First-principles data

Calculations on interstitial H in amorphous InGaZnO4 of low density (5.53 g/cm³) (168-atom sample no. 6) with HSE06 + transition-state theory with r2SCAN prefactors (remark: a learned potential made the glass; the activation energy is too high, to judge by measurements) yield an activation energy of the defect's diffusivity at charge +1, 100 to 400 °C of 1.24 eV and a log D0 (base 10, D0 in cm²/s) from the Arrhenius relation D = D0 exp(-Ea/kT), q = +1, 100 to 400 °C of -3.1.